[DFT-r2SCAN] tetragonal Ag5 Cl4 F1 [I4/mmm, #139], +2.4% biaxial strain parallel to (001), zero out-of-plane strain: strain energy = 5.752 meV atom⁻¹, average in-plane stress (tensile positive) = 1.870 GPa
[DFT-PBEsol] MgFePd6 [P4/mmm], -1% biaxial strain in the (001) plane: strain energy = 1.483 meV atom⁻¹, average in-plane stress (tensile positive) = -1.717 GPa
[rev-vdW-DF2] monoclinic I6 Na1 Ta1 [C2/m, #12], (010) in-plane biaxial strain of -1%: strain energy = 0.852 meV atom⁻¹, average in-plane stress (tensile positive) = -0.335 GPa
[rVV10] monoclinic C6H9N3S2 [P21, #4], (001) in-plane biaxial strain of +2.4%: strain energy = 0.677 meV atom⁻¹, average in-plane stress (tensile positive) = 0.379 GPa
[DFT-PBEsol] Hf2FePtSb2 [I-42d], +1.2% biaxial strain in the (001) plane: strain energy = 4.832 meV atom⁻¹, average in-plane stress (tensile positive) = 3.253 GPa
[rev-vdW-DF2] orthorhombic Br2 Sn1 [Pnma, #62], +3% uniaxial deformation along [001]: strain energy = 0.646 meV atom⁻¹, axial stress under uniaxial loading (tensile positive) = 0.213 GPa
[SevenNet-0 (machine-learned potential)] ilmenite-type CaSnO3, shear strain of +2.25% between the [1-100] and [11-20] directions: strain energy = 1.179 meV atom⁻¹, σ_shear = 1.211 GPa
[BLYP] MgTe [F-43m], +1% biaxial strain in the (110) plane: strain energy = 1.427 meV atom⁻¹, average in-plane stress (tensile positive) = 0.586 GPa
[DFT (LDA)] Ag2ClI [P3m1], +1.5% uniaxial strain along [11-20], other dimensions held (remark: doubtful: this method may have relaxed the cell to another structure than the given one): strain energy = -1.468 meV atom⁻¹, axial stress under uniaxial loading (tensile positive) = 1.271 GPa
[EAM (force field)] tetragonal Fe2 Pd1 Ti3 [P4/mmm, #123], (001) in-plane biaxial strain of +2%: strain energy = 1.618 meV atom⁻¹, average in-plane stress (tensile positive) = 0.993 GPa
[DFT-PBEsol] tetragonal Al5 Co4 Mo1 [P4/mmm, #123], (001) in-plane biaxial strain of +2.4% (remark: doubtful): strain energy = 12.27 meV atom⁻¹
[PET-OMat-S (machine-learned potential)] VCrMnGe [F-43m], -3.6% uniaxial strain along [110], other dimensions held: strain energy = 16.55 meV atom⁻¹, axial stress under uniaxial loading (tensile positive) = -12.10 GPa
[PET-OMat-S+D3(BJ) (machine-learned potential)] SrAsH [R3m], +1.5% biaxial strain in the (0001) plane: strain energy = 2.039 meV atom⁻¹, average in-plane stress (tensile positive) = 0.965 GPa
[MEAM (force field)] tetragonal Pt8 Ti1 [I4/mmm, #139], -2% uniaxial deformation along [110]: strain energy = 2.834 meV atom⁻¹, axial stress under uniaxial loading (tensile positive) = -2.896 GPa
[MACE-MPA-0 (machine-learned potential)] monoclinic Co1 Rh2 [C2/m, #12], -1.5% uniaxial deformation along [010]: strain energy = 3.559 meV atom⁻¹, axial stress under uniaxial loading (tensile positive) = -5.857 GPa
[MACE-MPA-0 (machine-learned potential)] T′-La2CuO4, (100) in-plane biaxial strain of +0.8%: strain energy = 1.043 meV atom⁻¹, average in-plane stress (tensile positive) = 1.410 GPa
[DFT-PBEsol] triclinic Cs2 Pb1 Se6 Sn1 [P1, #1], (001) in-plane biaxial strain of -1%: strain energy = 0.460 meV atom⁻¹, average in-plane stress (tensile positive) = -0.191 GPa
[DFT-r2SCAN] tetragonal Cu1 Mg1 Rb1 Te2 [I-4m2, #119], +3% strain along [110], no Poisson relaxation: strain energy = 3.182 meV atom⁻¹, axial stress under uniaxial loading (tensile positive) = 1.145 GPa
[WC] tetragonal Au1 Fe1 Y2 [P4/mmm, #123], (001) in-plane biaxial strain of +1.5% (remark: doubtful): strain energy = 3.508 meV atom⁻¹
[rVV10] trigonal Hf1 S2 Se4 Zr2 [P3m1, #156], (0001) in-plane biaxial strain of +0.75%: strain energy = 1.133 meV atom⁻¹, average in-plane stress (tensile positive) = 0.991 GPa
[rev-vdW-DF2] orthorhombic C2 N2 [Pbca, #61], +2% biaxial strain parallel to (001), zero out-of-plane strain: strain energy = -0.199 meV atom⁻¹, average in-plane stress (tensile positive) = 0.323 GPa
[MACE-MPA-0 (machine-learned potential)] monoclinic Hg2 Mg1 S3 [Cc, #9], +2.4% uniaxial deformation along [010]: strain energy = 2.159 meV atom⁻¹, axial stress under uniaxial loading (tensile positive) = 1.124 GPa
[SevenNet-0 (machine-learned potential)] monoclinic Ag2 Co2 Ir3 [Cm, #8], (001) in-plane biaxial strain of +1.6% (remark: doubtful: it relaxed to a cell whose proportions differ from the given one's by over 8%): strain energy = 1.993 meV atom⁻¹, average in-plane stress (tensile positive) = 1.376 GPa
[MACE-MPA-0 (machine-learned potential)] MgZnO2 [I-42d], +1.5% biaxial strain in the (001) plane, other dimensions held: strain energy = 4.246 meV atom⁻¹, average in-plane stress (tensile positive) = 3.559 GPa